Computed values

Calculations on ZrAu3 (Pmmn, no. 59) (ε_biax = -3% in the (010) plane) with HSE06 hybrid DFT yield a cell volume per atom of 17.9 A^3/atom.

Calculations on C12H4N2Te2 (P-1, no. 2) with vdW-DF-cx yield an average electron effective mass of 2.37 m_e.